Computed values

With r2SCAN meta-GGA, we obtain for Y3Cu4Ag2 [C2/m] an interband part of Im ε(ω) at a photon energy of 0.5 eV of 94, an interband part of Im ε(ω) at a photon energy of 0.75 eV of 61, an interband part of Im ε(ω) at a photon energy of 1 eV of 41, an interband part of Im ε(ω) at a photon energy of 1.25 eV of 29, an interband part of Im ε(ω) at a photon energy of 1.5 eV of 18 and an interband part of Im ε(ω) at a photon energy of 2 eV of 8.3.